- amorphous HfO2 with 6.7 OH per nm², Xe atom (bonded to 2 F) of intact adsorbed XeF2, coverage 0.84 per nm²: r²SCAN+rVV10 (remark: one small patch, and a learned potential made the glass; at best metastable, as a reacted form is lower) smallest bonded Xe–F distance 1.99 Å, longest Xe–F bond length 2.04 Å, vertical distance above the highest heavy atom of the adsorbate-free surface -0.2 Å